* gaseous NbS2⁻, triplet, anion of: niobium disulfide: B2GP-PLYP-D3(BJ)//ωB97X-D3(BJ) (remark: the singlet is spin-contaminated, so the true gap is probably about twice this) electronic energy of the singlet state with respect to the triplet state 0.09 eV
* gaseous Sn(SiH3)⁻, triplet, anion of: (silyl)tin: PBE0-D3(BJ)//ωB97X-D3(BJ) (remark: the singlet is spin-contaminated, so the true gap is probably about twice this) electronic energy of the singlet state with respect to the triplet state 0.22 eV
* gaseous NiCl(NH2), name: amidochloronickel: r2SCAN-D4//ωB97X-D3(BJ) (remark: the singlet is spin-contaminated, so the true gap is probably about twice this) electronic energy of the singlet state with respect to the triplet state 0.47 eV
* gaseous Sn(CF3)⁻, triplet, anion of: (trifluoromethyl)tin: B2GP-PLYP-D3(BJ)//ωB97X-D3(BJ) (remark: the singlet is spin-contaminated, so the true gap is probably about twice this) electronic energy of the singlet state with respect to the triplet state 0.23 eV
* gaseous Se2, name: diselenium: r2SCAN-D4//ωB97X-D3(BJ) (remark: the singlet is spin-contaminated, so the true gap is probably about twice this) electronic energy of the singlet state with respect to the triplet state 0.24 eV
* gaseous MoSF2, name: difluorosulfidomolybdenum: B2GP-PLYP-D3(BJ)//ωB97X-D3(BJ) (remark: the singlet is spin-contaminated, so the true gap may differ much; spin-contaminated) electronic energy of the singlet state with respect to the triplet state 0.05 eV
* gaseous RhCp(NH3), name: ammine(cyclopentadienyl)rhodium: PBE0-D3(BJ)//ωB97X-D3(BJ) (remark: the singlet is spin-contaminated, so the true gap is probably about twice this) electronic energy of the singlet state with respect to the triplet state 0.26 eV
* gaseous MoF5⁻, triplet, anion of: molybdenum pentafluoride: r2SCAN-D4//ωB97X-D3(BJ) (remark: the singlet is spin-contaminated, so the true gap is probably about twice this) electronic energy of the singlet state with respect to the triplet state 0.44 eV
* gaseous Ti(NH2)2, name: diamidotitanium: ωB97M-V//ωB97X-D3(BJ) (remark: the singlet is spin-contaminated, so the true gap is probably about twice this) electronic energy of the singlet state with respect to the triplet state 0.32 eV
* gaseous PdS, name: palladium monosulfide: B2GP-PLYP-D3(BJ)//ωB97X-D3(BJ) (remark: the singlet is spin-contaminated, so the true gap is probably about twice this) electronic energy of the singlet state with respect to the triplet state 0.68 eV
* gaseous CrBr3⁺, triplet, cation of: chromium tribromide: B2GP-PLYP-D3(BJ)//ωB97X-D3(BJ) (remark: the singlet is spin-contaminated, so the true gap is probably about twice this; a ground state's spin is unsure) electronic energy of the singlet state with respect to the triplet state -0.56 eV
* gaseous SiBr⁻, triplet, anion of: bromosilylidyne radical: ωB97M-V//ωB97X-D3(BJ) (remark: the singlet is spin-contaminated, so the true gap is probably about twice this) electronic energy of the singlet state with respect to the triplet state 0.29 eV
* gaseous HfCp2, name: bis(cyclopentadienyl)hafnium: r2SCAN-D4//ωB97X-D3(BJ) (remark: the singlet is spin-contaminated, so the true gap is probably about twice this; a ground state's spin is unsure) electronic energy of the singlet state with respect to the triplet state 0.11 eV
* gaseous RuH2, name: ruthenium dihydride: r2SCAN-D4//ωB97X-D3(BJ) (remark: the singlet is spin-contaminated, so the true gap is probably about twice this) electronic energy of the singlet state with respect to the triplet state 0.33 eV
* gaseous Mo(OH)4, name: tetrahydroxomolybdenum: PBE0-D3(BJ)//ωB97X-D3(BJ) (remark: the singlet is spin-contaminated, so the true gap may differ much) electronic energy of the singlet state with respect to the triplet state 0.31 eV
* gaseous Zr(NEtMe)⁺, triplet, rearranged, cation of: (ethylmethylamido)zirconium: B2GP-PLYP-D3(BJ)//ωB97X-D3(BJ) (remark: the singlet is spin-contaminated, so the true gap is probably about twice this) electronic energy of the singlet state with respect to the triplet state 0.21 eV
* gaseous Mo(NtBu)F⁺, triplet, cation of: (tert-butylimido)fluoromolybdenum: r2SCAN-D4//ωB97X-D3(BJ) (remark: the singlet is spin-contaminated, so the true gap is probably about twice this) electronic energy of the singlet state with respect to the triplet state 0.30 eV
* gaseous Ru(tBu-dad), name: (1,4-di-tert-butyl-1,4-diazabutadiene)ruthenium: B2GP-PLYP-D3(BJ)//ωB97X-D3(BJ) (remark: the singlet is spin-contaminated, so the true gap may differ much; a ground state's spin is unsure) electronic energy of the singlet state with respect to the triplet state 0.14 eV
* gaseous Ru(O)H2, name: dihydridooxoruthenium: B2GP-PLYP-D3(BJ)//ωB97X-D3(BJ) (remark: the singlet is spin-contaminated, so the true gap is probably about twice this) electronic energy of the singlet state with respect to the triplet state 0.25 eV
* gaseous Sn(iPr)⁻, triplet, anion of: isopropyltin: r2SCAN-D4//ωB97X-D3(BJ) (remark: the singlet is spin-contaminated, so the true gap is probably about twice this) electronic energy of the singlet state with respect to the triplet state 0.19 eV
* gaseous Co(C2H4)2⁻, triplet, anion of: bis(ethylene)cobalt: r2SCAN-D4//ωB97X-D3(BJ) (remark: the singlet is spin-contaminated, so the true gap is probably about twice this) electronic energy of the singlet state with respect to the triplet state 0.20 eV
* gaseous SnF⁻, triplet, anion of: tin monofluoride: PBE0-D3(BJ)//ωB97X-D3(BJ) (remark: the singlet is spin-contaminated, so the true gap is probably about twice this) electronic energy of the singlet state with respect to the triplet state 0.22 eV
* gaseous IrF2⁻, triplet, anion of: iridium difluoride: PBE0-D3(BJ)//ωB97X-D3(BJ) (remark: the singlet is spin-contaminated, so the true gap is probably about twice this) electronic energy of the singlet state with respect to the triplet state 0.40 eV
* gaseous Ge(NMe2)⁻, triplet, anion of: (dimethylamido)germanium: B2GP-PLYP-D3(BJ)//ωB97X-D3(BJ) (remark: the singlet is spin-contaminated, so the true gap may differ much; a ground state's spin is unsure) electronic energy of the singlet state with respect to the triplet state 0.16 eV
* gaseous Nb(O)Me, name: methyloxoniobium: ωB97M-V//ωB97X-D3(BJ) (remark: the singlet is spin-contaminated, so the true gap is probably about twice this) electronic energy of the singlet state with respect to the triplet state 0.26 eV
* gaseous ZrCpF, name: (cyclopentadienyl)fluorozirconium: B2GP-PLYP-D3(BJ)//ωB97X-D3(BJ) (remark: the singlet is spin-contaminated, so the true gap is probably about twice this) electronic energy of the singlet state with respect to the triplet state 0.15 eV
* gaseous SeF⁺, triplet, cation of: selenium monofluoride: B2GP-PLYP-D3(BJ)//ωB97X-D3(BJ) (remark: the singlet is spin-contaminated, so the true gap is probably about twice this) electronic energy of the singlet state with respect to the triplet state 0.42 eV
* gaseous VO⁻, triplet, anion of: vanadium monoxide: B2GP-PLYP-D3(BJ)//ωB97X-D3(BJ) (remark: the singlet is spin-contaminated, so the true gap is probably about twice this; spin-contaminated) electronic energy of the singlet state with respect to the triplet state 0.32 eV
* gaseous TiS, name: titanium monosulfide: r2SCAN-D4//ωB97X-D3(BJ) (remark: the singlet is spin-contaminated, so the true gap is probably about twice this) electronic energy of the singlet state with respect to the triplet state 0.42 eV
* gaseous Nb(NEt2)2⁻, triplet, anion of: bis(diethylamido)niobium: B2GP-PLYP-D3(BJ)//ωB97X-D3(BJ) (remark: the singlet is spin-contaminated, so the true gap is probably about twice this; spin-contaminated) electronic energy of the singlet state with respect to the triplet state 0.01 eV
* gaseous CoCl(CO)3, name: tricarbonylchlorocobalt: ωB97M-V//ωB97X-D3(BJ) (remark: a ground state's spin is unsure) electronic energy of the singlet state with respect to the triplet state 0.55 eV
* gaseous Cu(acac)2⁺, triplet, cation of: bis(acetylacetonato)copper: PBE0-D3(BJ)//ωB97X-D3(BJ) (remark: the singlet is spin-contaminated, so the true gap is probably about twice this; a ground state's spin is unsure) electronic energy of the singlet state with respect to the triplet state 0.03 eV